Simulation summary

an O vacancy with added H near the interface of monoclinic HfO2(001) on amorphous SiO2 (0.8 Å into the monoclinic HfO2 from interface 2) was studied in HSE06 hybrid DFT (remark: one site in one model; this method missed its lab check), where its isotropic Hf-177 hyperfine coupling of the atom with the most spin (charge state 0) equals 167.3 MHz.